Calculated properties

Compound & Symmetry & System & Theory & Density of states within about 0.2 eV of the Fermi level [states/eV per atom] \\
\hline
LuPtC2 & P4/nmm & on the lattice of LuNiC2 & mBEEF & 0.181 \\